Calculated properties

Formula & Space group & Case & Method & Remark & Result \\
\hline
SnS2 & R-3m & Cr-on-Sn substitution (site 1 of 2), 1-in-12 replacement & DFT-LDA & doubtful: the run may have ended in a false, metastable or unconverged electronic or spin state & total spin magnetic moment of the cell 0.000 μ_B; maximum spin magnetic moment on a single atom 0.000 μ_B \\
orthorhombic MgGeN2 & Pna21 & Mn-on-Mg substitution, 1-in-8 replacement & DFT (PBEsol) & - & total spin magnetic moment of the cell 5 μ_B; maximum spin magnetic moment on a single atom 3.931 μ_B \\
wolframite-type InVO4 & P2/c & Cu substituting for In, 1 in 4 & DFT (PBEsol) & - & total spin magnetic moment of the cell 2 μ_B; maximum spin magnetic moment on a single atom 0.820 μ_B \\
L12-ordered Fe3Pt & - & Pd-on-Fe substitution, 1-in-24 replacement & r2SCAN meta-GGA & doubtful & total spin magnetic moment of the cell 70.77 μ_B \\